Calculated properties

Crystal, Space group, Case, Functional, Remark, Result
N_O + H near the interface of amorphous HfO2 on amorphous In2O3, -, 0.6 Å into the a-In2O3 from interface 1, HSE06 hybrid DFT, one site in one model; a metastable level; the glass itself may hold the carrier; the passivant doesn't stay bonded at the defect; includes a wider rearrangement of the stack; an unsure charge correction; its depth differs with its charge; this method missed its lab check, +5/+4 trap level above the valence band edge of amorphous In2O3 2.04 eV; +4/+3 trap level above the valence band edge of amorphous In2O3 1.97 eV
atomic H adsorbed on Si-terminated MnP-type RhSi(011) (axes b < a < c) precovered with 12.6 H per nm², -, A = 1.58 nm², RPBE//rev-vdW-DF2, the same calculation in rev-vdW-DF2 missed its lab check on clean surfaces, energy of formation from H2(g) 0.26 eV; change in adsorption energy relative to the clean surface (positive = weaker binding) 0.48 eV
cobalt aluminide, Pm-3m, "unsupported Ø 1.91 nm nanowire with [110] axial orientation, made, wire stoichiometry Al51Co51, 102 atoms in the 1D unit cell, temperature 300 K, axial current flow", r2SCAN on rescaled PBEsol geometries, not checked against measurements; the k-mesh may miscount a channel, ballistic quantum conductance at ΔE_F = -0.2 eV 13.8 G₀; ballistic quantum conductance at ΔE_F = -0.1 eV 12.7 G₀; ballistic quantum conductance at ΔE_F = +0.1 eV 10.9 G₀; ballistic quantum conductance at ΔE_F = +0.2 eV 11.3 G₀
elementary step Si2H6* → 2 SiH3* on a CoSi2(111) slab with Si termination and 6.3 CH2CHCH2/nm² precoverage, -, A = 1.12 nm², rev-vdW-DF2, "not checked against measurements; the surface itself rearranges; the layer rearranges into a higher form than its reference, and a lower one may exist; the search may have missed a lower arrangement of the layer", energy of reaction with all species adsorbed separately 0.93 eV
reaction AlI3* → AlI2* + I* on Al-terminated Al3Ti(110) precovered with 3.6 CH3CH(CH3)O per nm², -, A = 1.4 nm², harmonic transition-state theory on r2SCAN+rVV10//rev-vdW-DF2, "the same calculation in rev-vdW-DF2 missed its lab check on clean surfaces' barriers; the saddle has no imaginary mode on a rigid slab; the layer rearranges into a higher form than its reference, and a lower one may exist; any barrier to entering the layer is left out; may be too fast, as any rise to the separated fragments isn't counted", "common logarithm of the reaction probability per surface collision from the gas phase at 300 °C, layer blocking not included 0.0"
bulk AlP (F-43m) in which 1.56% of the aluminum sites are occupied by beryllium (impurity density 3.8×10²⁰ cm⁻³), -, "non-SOC calculation, ordered array of neutral impurities, host at its undoped r2SCAN lattice constants", TASK on r2SCAN geometries, not checked against measurements, "VBM position above E_F in the charged, jellium-compensated undoped cell with the same hole count 0.082 eV"
H/Si(110) (H-capped everywhere but the reacting site), -, "band of the Si-H stretch of SiH bonded to three Si (one mode per cell) beside the reacting site before the step SbH3(g) → SbH2* + H* (at two bonded surface atoms (bare Si and bare Si)), simulation cell of 1.3 nm²", rev-vdW-DF2, -, harmonic wavenumber 2082 1/cm
amorphous InGaZnO4 with 6.9 OH per nm², -, "band of the O-H stretch of OH bonded to two Zn (one mode per cell) at the reacting site after the step O-H* + O-AlMe2* → (O)2AlMe* + CH4 (earlier: AlMe3 monomer binds at O-H and loses Me as CH4), 1.2 nm² cell", r2SCAN+rVV10, "such values missed their lab check in r2SCAN+rVV10; one small patch, and a learned potential made the glass; noisy force constants; the product may have lower forms", harmonic wavenumber 3735 1/cm; anharmonic frequency (Morse estimate) 3545 1/cm; harmonic frequency with H replaced by D 2719 1/cm
gallium nitride, -, "scandium-fluorine pair (Sc_Ga–F_i), overall spin moment 1 μB when the defect charge is 0, 0 μB when it is -1", DD-r2SCAN, one charge is never the lowest (negative U), "ΔQ (0/-1) 5.27 amu^½ Å; largest atom displacement on changing charge state, 0/-1 0.59 Å"
"fluorinated anatase TiO2(101), with 5.2 terminal F and 5.2 bridging F per nm², after replacing 0.9 O per nm² by 2 F each", -, 1.16 nm² cell, r2SCAN+rVV10, "a rebuilt layer, which a real surface needn't reach", broken backbonds per supercell 3
zinc-blende GaAs, F-43m, "Sn on As's site, charge +1, 2 unpaired electrons, no free-carrier scattering, 1e20 defects/cm³", PBEsol (partly with r2SCAN force constants) + T-matrix and Boltzmann transport, "the same calculation in r2SCAN missed its lab check on dopants that give free carriers; the defect's scattering is probably a little low; leaves out scattering by the defect's spin or reorientation; rough, as its electronic state depends on the k-points", phonon thermal conductivity at 200 K 30.3 W m-1 K-1; phonon thermal conductivity at 400 K 16.7 W m-1 K-1; phonon thermal conductivity at 600 K 11.6 W m-1 K-1
Mo((CH3)3CN)2(N(CH3)2)2 adsorbed on Mo(321) precovered with 1.8 (CH3)3CN per nm², -, 1.67 nm² cell, rev-vdW-DF2, it may split as it lands, "shortest bond from adsorbate Mo to surface Mo 2.74 Å; nearest-neighbour N_ads–Mo_surf distance 2.05 Å; maximum C–C bond distance in the adsorbate 1.54 Å; r_max(Mo–N), adsorbate-internal bonds 2.12 Å; r_max(C–N), adsorbate-internal bonds 1.48 Å"
"hydroxylated monoclinic HfO2(-111), with 2.3 terminal OH, 2.3 bridging OH and 2.3 H2O per nm²", -, "F atom (bonded to C; one of 6 alike) of intact adsorbed hexafluoroacetylacetone (enol), coverage 0.76 per nm²", r2SCAN on r2SCAN+rVV10 geometries, "at best metastable, as a reacted form is lower; a bond of the surface opens", "ground-state QTAIM charge of F -0.66 e; Bader charge on core-ionised F, counting the hole's positive charge 0.07 e; ΔN_Bader of the adsorbate (core-hole state minus ground state, overestimates charge transfer) 0.11; range (max − min) of F 1s shifts over like atoms in the initial-state approximation 0.21 eV"
adsorbate-free NiO(100), -, "reaction Ni* + Htfac(g) → Ni(tfac)* + H* (on O) (tfac = trifluoroacetylacetonate) at a top Ni atom (originally bonded to 5 O), cell area 1.38 nm²", HSE06-D3(BJ)//r2SCAN+rVV10, not checked against measurements, ΔE of ligand uptake -1.42 eV
an interstitial O2 molecule in amorphous In-Zn oxide (In:Zn = 2:1), -, -, HSE06 hybrid DFT, "a learned potential made the glass; not checked against measurements, and a related check on crystals missed", site-to-site standard deviation of the effective correlation energy U at void-adjacent sites 0.42 eV
alpha-quartz silica, -, "nitrogen-fluorine pair (N_O–F_i), overall spin moment 1 μB when the defect charge is -1, 0 μB when it is -2", HISS, it has rearranged away from the named sites; the pair isn't bound at some charges; such values missed their lab check, energy released on relaxing charge state -1 from the equilibrium geometry of charge state -2 to its own 1.66 eV; energy released on relaxing charge state -2 from the equilibrium geometry of charge state -1 to its own 2.52 eV
c-indium oxide, -, "tungsten-oxygen pair (W_In–O_i), charge +3, C1 symmetry, local vibrational mode: the only one found about its light atoms, mainly a stretch of O-O", r2SCAN meta-GGA, "its lab check passed, but had no case like this", harmonic wavenumber 920 1/cm; harmonic frequency ω with the defect oxygen atom labeled as ¹⁸O instead of ¹⁶O 896 1/cm; harmonic wavenumber after ¹⁶O → ¹⁸O isotope substitution at an O site 1.46 Å from the defect O atom 895 1/cm
CdTe, F-43m, "interstitial Na at the Cd core of the Frank partial of interstitial type, Burgers vector 1/3⟨111⟩, line along ⟨110⟩, fault plane (111), lowest core structure found, one defect per 18.5 Å of line", r2SCAN meta-GGA, "this method missed its lab check in Si; the core shifts or is rebuilt, so it depends on the defects' spacing; includes the potential of a charged line, which depends on the cell", binding energy to the dislocation in charge state +1 (positive = attractive) 0.52 eV
gas-phase dissociative electron attachment e⁻ + PMe2(tBu) → PMe2⁻ + tBu, -, -, PBE0-D3(BJ)//ωB97X-D3(BJ), not checked against measurements, thermochemical threshold at 0 K 2.13 eV
alpha-Al2O3, R-3c, "Ca on Al's site next to Zn on Al's site, in its lowest form at each charge", DD-r2SCAN, not checked against measurements, "Ω_rel at q = 0 17.9 Å³; dE_f/dε for biaxial strain in the (001) plane, tension positive, q = 0 -516 meV/%; dE_f/dε for uniaxial stress ∥ [100] (ε > 0 in tension, q = 0, min. over orientations) -261 meV/%; maximum ∂E_form/∂ε over orientations, uniaxial tension along [100] with lateral relaxation, charge state 0 -133 meV/%"
SiBrCl(ads) on the mixed Mo–Si termination of tetragonal MoSi2(110), -, -, rev-vdW-DF2, "this method missed its lab check; some starts fell apart, so it may be short-lived", ΔE_f [HCl(g)/SiH4(g)/HBr(g)/H2(g) reference] -2.88 eV
antiparallel CdBr2 homobilayer with the stacking sequence AbC CbA, -, "sites labeled bottom to top, uppercase for anions and lowercase for cations", optB86b-vdW, not checked against measurements; sensitive to the choice of valence shells, total energy relative to the AbC AcB stacking 66.84 meV per unit cell; interlayer spacing d (between the facing atomic planes) 3.804 Å
titanium disilicide, Cmcm, "B_i diffusion, path through substitutional B formed by Si kick-out, along the minimum-D direction [010]", RPBE + harmonic transition-state theory on rescaled r2SCAN geometries and vibrations, "not checked against measurements; one hop wasn't confirmed by a DFT saddle, so a barrier may be higher; most of the impurity would be trapped at vacancies, so a measured diffusivity would be lower; reaching this path from the most stable site may cost more", log10 of the diffusion coefficient in m²/s at 100 °C -25.5; log10 of the diffusion coefficient in m²/s at 400 °C -16.4; log10 of the diffusion coefficient in m²/s at 800 °C -12.2; activation energy for diffusion from the Arrhenius slope at 400 °C 1.51 eV; base-10 logarithm of the Arrhenius prefactor for diffusion in m²/s at 400 °C -5.1
HCOOH* dissociation to HCOO* and H* on the Rh(111) surface at a Cp precoverage of 1.3 nm⁻², -, A = 1.57 nm², RPBE//rev-vdW-DF2, not checked against measurements, energy of reaction with all species adsorbed separately -0.50 eV
wurtzite AlN, P63mc, "B on Al's site next to a vacancy of Al, charge -3, C1 symmetry, atom: the defect's B, with 4 N as neighbours", r2SCAN meta-GGA, the structure may be metastable in r2SCAN, Einstein wavenumber ν̃_E in the stiffest direction with the remaining atoms held fixed 776 1/cm; Einstein-oscillator wavenumber ν̃_E for one atom vibrating along its second-stiffest axis in an otherwise rigid lattice 556 1/cm; single-atom vibrational frequency in the softest direction with all other atoms frozen 496 1/cm
orthorhombic antimony selenide, Pnma, "substitutional gold on the antimony site (Au_Sb), at the 4c position, 6 × Se at ⟨d⟩ = 2.95 Å, Δμ = 0 for every species exchanged, relative to its elemental phase", rev-vdW-DF2 with HSE06 band edges, not checked against measurements, ΔH_f (E_F = E_VBM + E_g/2) 1.22 eV; ground-state defect charge for E_F − E_V = E_g/2 -1 e
intergranular diffusion of Bi along the Σ5 (210)[001] symmetrical tilt boundary in fcc Cu, -, -, r2SCAN meta-GGA, this method missed its lab check, E(substitutional Bi) − E(most stable Bi state there) 0.48 eV; energy of the Bi_Cu–v_Cu pair above the most favourable Bi configuration there 0.00 eV; ΔE of the Bi interstitial or interstitialcy vs. the most stable Bi configuration there 0.66 eV
a-GaZnO (Ga:Zn = 1:2), -, "Zn atom (bonded to 3 O; to 4 O without the defect; 2.84 Å from the defect) at interstitial H (charge -1; as a hydroxyl; nearest metals Zn at 2.5 Å, Zn at 2.6 Å, Ga at 2.7 Å, Zn at 2.7 Å and Ga at 2.7 Å)", r2SCAN meta-GGA, "such values missed their lab check; a learned potential made the glass; metals trap two of the electrons, and in HSE06 such forms are almost never as stable as charge +1; includes a lasting rearrangement of the glass", electric quadrupole interaction constant C_Q(⁶⁷Zn) 48.7 MHz; EFG asymmetry parameter η 0.05
reaction Ir(hfac)(CO)2(g) + 2 HCOOH(g) → Ir(s) + CF3CHO(g) + 7 CO(g) + 1/2 H2(g) + 3 HF(g), -, hfac: hexafluoroacetylacetonate, ωB97M-V with measured sublimation enthalpies, this method missed its lab check, ΔH_rxn(298 K) 3.07 eV
OH⁻-induced cleavage of the Si-C bond of SiF3-CH2Cl in water (cluster model of an as-deposited or plasma-treated low-k film), -, "microsolvated by 3 extra waters, 1 mol/L etchant, associative route", LC-ωPBE-D3(BJ)/SMD//B3LYP-D4, this method missed its lab check; the change with temperature is unreliable, base-10 logarithm of the per-bond Eyring rate in s⁻¹ at 80 °C and an etchant concentration of 1 mol L⁻¹ -6.4
Hf on Ga's site near the interface of amorphous Al2O3 on amorphous InGa3Zn2O8, -, "0.2 Å into the amorphous InGa3Zn2O8 from interface 1, at a site bonded to 4 O", HISS, one site in one model; shallow levels aren't counted, only stable charge state within the gap of amorphous InGa3Zn2O8 1 e
zinc oxide, -, "silver-sodium pair (Ag_Zn–Na_Zn), lowest-energy configuration for each charge state", DD-r2SCAN, the pair may not be bound; not checked against measurements, "(-/2-) charge transition level above the VBM 2.26 eV; pressure derivative of the (-1/-2) level position above the valence-band maximum 6 meV/GPa; pressure coefficient of the (-1/-2) transition level relative to the conduction band, as depth below the CBM 10 meV/GPa"